Simulation summary

We ran r²SCAN on Li2CrO4 (lithium chromate) [R-3, #148] and found that its electric field gradient V_zz at Cr is 1.00 ×10²¹ V/m², its EFG asymmetry parameter η at the Cr site is 0.28, its absolute value of eQV_zz/h at the chromium nucleus is 3.62 MHz and its maximum chromium nuclear quadrupole resonance (NQR) frequency is 1.83 MHz.
We ran r2SCAN+U on K2LaPu3O12 [C2/m, #12] and found that its electric field gradient V_zz at K is 0.69 ×10²¹ V/m², its EFG asymmetry parameter η at the K site is 0.82, its absolute value of eQV_zz/h at the potassium nucleus is 1.00 MHz, its maximum potassium nuclear quadrupole resonance (NQR) frequency is 0.556 MHz, its electric field gradient V_zz at La is -16.8 ×10²¹ V/m² and its EFG asymmetry parameter η at the La site is 0.26.
When Mg4Pt5In [P4/mmm, #123] is calculated with r²SCAN, the electric field gradient V_zz at In is -5.39 ×10²¹ V/m², the EFG asymmetry parameter η at the In site is 0.00, the absolute value of eQV_zz/h at the indium nucleus is 101 MHz and the maximum indium nuclear quadrupole resonance (NQR) frequency is 16.8 MHz.
We ran r²SCAN on HoWC2 [Pnma, #62] and found that its electric field gradient V_zz at W is 19.9 ×10²¹ V/m² and its EFG asymmetry parameter η at the W site is 0.47.
We ran r²SCAN on K2SnCl4·H2O [Pnma] and found that its electric field gradient V_zz at O is -15.1 ×10²¹ V/m², its EFG asymmetry parameter η at the O site is 0.79, its absolute value of eQV_zz/h at the oxygen nucleus is 9.32 MHz and its maximum oxygen nuclear quadrupole resonance (NQR) frequency is 2.55 MHz.
We ran r²SCAN on MgTiIn2 [P4/mmm] and found that its electric field gradient V_zz at Mg is 0.77 ×10²¹ V/m², its EFG asymmetry parameter η at the Mg site is 0.00, its absolute value of eQV_zz/h at the magnesium nucleus is 3.69 MHz, its maximum magnesium nuclear quadrupole resonance (NQR) frequency is 1.11 MHz, its electric field gradient V_zz at Ti is 1.70 ×10²¹ V/m² and its EFG asymmetry parameter η at the Ti site is 0.00.
We ran r²SCAN on Nb5VRh2 [P-4m2, #115] and found that its electric field gradient V_zz at V is 1.32 ×10²¹ V/m², its EFG asymmetry parameter η at the V site is 0.00, its absolute value of eQV_zz/h at the vanadium nucleus is 1.66 MHz, its maximum vanadium nuclear quadrupole resonance (NQR) frequency is 0.357 MHz, its electric field gradient V_zz at Rh is -1.24 ×10²¹ V/m² and its EFG asymmetry parameter η at the Rh site is 0.39.
We ran r²SCAN on Ba2GaSi3 [Fmmm, #69] and found that its electric field gradient V_zz at Ga is -1.34 ×10²¹ V/m², its EFG asymmetry parameter η at the Ga site is 0.13, its absolute value of eQV_zz/h at the gallium nucleus is 5.56 MHz and its maximum gallium nuclear quadrupole resonance (NQR) frequency is 2.79 MHz.